Simulation summary

AgGa2Mg6 (space group #189) by SevenNet-l3i5 (machine-learned potential) => lowest zone-center optical phonon frequency (negative if imaginary) 52.98 cm-1
GaNbZn (space group #194) by PBEsol => lowest zone-center optical phonon frequency (negative if imaginary) 84.81 cm-1
Ti3Co3RhAl (space group C2221) by PET-OMat-S (machine-learned potential) => lowest zone-center optical phonon frequency (negative if imaginary) 130.5 cm-1
C2Mg2TaTi3 (space group #156) by PET-MAD-S 1.6 (machine-learned potential) => lowest zone-center optical phonon frequency (negative if imaginary) 52.17 cm-1
GaMnNiPt (space group #216) by PET-OMat-S (machine-learned potential) => lowest zone-center optical phonon frequency (negative if imaginary) 103.9 cm-1
NaRb2S9Ta3 (space group #164) by SevenNet-0 (machine-learned potential) => lowest zone-center optical phonon frequency (negative if imaginary) -138.1 cm-1
Mo2S2SeTe (space group #156), (0001) plane strained biaxially by -1% by rev-vdW-DF2 => lowest zone-center optical phonon frequency (negative if imaginary) 28.58 cm-1
Ge2HfIr2Ni (space group #115) by MACE-MPA-0 (machine-learned potential) => lowest zone-center optical phonon frequency (negative if imaginary) 57.36 cm-1
Hg3MgSTe3 (space group #160) by PBEsol => lowest zone-center optical phonon frequency (negative if imaginary) 15.28 cm-1
SrRuO3 (space group P21/m) by PBEsol => lowest zone-center optical phonon frequency (negative if imaginary) 113.4 cm-1
α-cristobalite germania (space group #92) by PBEsol => lowest zone-center optical phonon frequency (negative if imaginary) 69.50 cm-1
CdClCs2I3 (space group #71) by PET-OMat-S (machine-learned potential) => lowest zone-center optical phonon frequency (negative if imaginary) 22.02 cm-1
HfPRh (space group #62) by PET-OMat-S (machine-learned potential) => lowest zone-center optical phonon frequency (negative if imaginary) 105.0 cm-1
Cd4SSeTe2 (space group #39) by r2SCAN => lowest zone-center optical phonon frequency (negative if imaginary) 30.91 cm-1
ScSe3Si (space group #162) by LDA => lowest zone-center optical phonon frequency (negative if imaginary) 75.31 cm-1
Br2ClCs2ISn (space group #6) by PET-OMat-S (machine-learned potential) => lowest zone-center optical phonon frequency (negative if imaginary) -79.93 cm-1